First-principles data

B2AlN3 [#119] was studied in PET-OMat-S (machine-learned potential), where its formation energy from the elements equals -1.05 eV per atom. Within PET-MAD-S 1.6 (machine-learned potential), IrPtSi2 [#11] (remark: without LO-TO splitting) is found to have a highest Γ-point phonon frequency of 430 cm⁻¹.